Simulation summary

GGA-PBEsol gives Ru-for-Ni substitution at the (111) twin interface in MnP-type NiSi (A = 1.14 nm² per solute) (remark: not checked against measurements) a lowest segregation energy, referenced to a substitutional site in bulk NiSi (negative values favour segregation) of -0.35 eV.
GGA-PBEsol predicts that Cu substituting for Si at the coincidence interface of Pnma NiSi(010) with Ta-terminated WC-type TaN(0001) (one solute atom per 1.42 nm², matched at 5:19 surface cells, rotated by 7.4°, TaN strained by 3.5% and -3%) (remark: not checked against measurements; an idealized interface, with no sites tried inside the TaN) has a lowest segregation energy, referenced to a substitutional site in bulk NiSi (negative values favour segregation) of -0.90 eV.